DFT results

r²SCAN+rVV10 with HSE06 band edges gives interstitial Zn in Ge4Se3S in P-1 (an ordered alloy) (remark: a further charge may be stable; a lower state may be missing) a most positive stable charge state of 2 e and a lowest stable net charge of 0.00 e.
hybrid DFT (HSE06) predicts that an Au-on-In substitution in cubic ordered In₀.₂₅Al₀.₇₅P in P4̄3m (atomically ordered alloy) has a most positive stable charge state of 1 e and a lowest stable net charge of -2 e.
hybrid DFT (HSE06) predicts that a Ba-on-Ga substitution in zinc blende GaSb (remark: not checked against measurements) has a most positive stable charge state of 1 e and a lowest stable net charge of -1 e.
r²SCAN with HSE06 band edges predicts that a B-on-Zn substitution in cubic ordered Mg₀.₁₂₅Zn₀.₈₇₅Se in F4̄3m (site 24g of an ordered alloy, 4 Se neighbours, ⟨d⟩ = 2.46 Å) (remark: this method missed its lab check) has a most positive stable charge state of 1 e and a lowest stable net charge of 0.00 e.